Simulation summary

orthorhombic Sr3MgPd3 (Cmcm) by DFT (PBEsol) → bulk modulus B_0 48 GPa
rhombohedral H3OBr (R3m) by r2SCAN+rVV10 (remark: doubtful: it relaxed to a cell whose proportions differ from the given one's by over 8%) → hole conductivity effective mass (directional harmonic mean) 1.213 m0